Calculated properties

Calculations on electron ionization of gaseous Ni(CO)$_{2}$(N$_{2}$) with neutral loss of Ni(CO)$_{2}$ to leave N$_{2}$⁺ and 2 free electrons with CCSD(T)//ωB97X-D3(BJ) (remark: not checked against measurements; some of this molecule's thresholds have a large triples correction) yield a thermodynamic threshold energy at 0 K of 16.23 eV.

With ωB97X-D3(BJ), we obtain for the gas-phase ligand exchange Rh(hfac)(CO)2 + SiH2Cl2 → RhH(CO)2 + SiHCl2OC(CF3)(CHC(CF3)(O)) (hfac: hexafluoroacetylacetonate) a r(Rh–O) of the reacting bond in the first reactant of 2.05 angstrom, a Mayer bond order of the reacting Rh-O bond in the first reactant of 0.74, a Hirshfeld atomic charge on rhodium in reactant 1 of 0.25 e, a Si–H bond length (reacting bond, second reactant) of 1.47 angstrom, a MBO(Si–H) for the reacting bond in the second reactant of 0.94 and a Hirshfeld charge on Si in the second reactant of 0.35 e.